Computed values

Compound, System, Theory, Remark, Result
low-density amorphous structure of InGaZnO4 at 5.53 grams per cubic centimetre, "Ga atom (bonded to 5 O; 3.53 Å from the defect) at an O vacancy holding one H (charge +1; as H on metal; the missing O was bonded to 1 In and 2 Ga; nearest metals Ga at 1.7 Å, In at 2.2 Å, Ga at 2.5 Å, Zn at 3.0 Å and Ga at 3.5 Å)", LAK on r2SCAN geometries, such values missed their lab check; a learned potential made the glass, gallium-71 quadrupolar coupling C_Q -24.8 MHz
non-crystalline Ga2O3, "Ga atom (bonded to 4 O at 1.80 to 1.86 Å), quenched, defect-free, sample ID 3", r2SCAN, such values missed their lab check; a learned potential made the glass, gallium-71 quadrupolar coupling C_Q -18.4 MHz; electric field gradient asymmetry parameter 0.77
amorphous ternary oxide containing gallium and zinc in a mole ratio of 1 to 1, "Ga atom (bonded to 4 O; 3.66 Å from the defect) at interstitial H (charge -1; as H on metal; nearest metals Zn at 1.6 Å, Ga at 2.2 Å, Ga at 2.4 Å, Ga at 2.9 Å and Ga at 3.0 Å)", HSE06 on r2SCAN geometries, such values missed their lab check; a learned potential made the glass; usually not the lowest form at this charge, gallium-71 quadrupolar coupling C_Q -21.6 MHz
amorphous In-Ga-Zn-O (In:Ga:Zn = 2:2:1), "Ga atom (bonded to 4 O at 1.79 to 1.89 Å), quenched, defect-free, sample ID 4", r2SCAN, such values missed their lab check; a learned potential made the glass, gallium-71 quadrupolar coupling C_Q -12.7 MHz; electric field gradient asymmetry parameter 0.47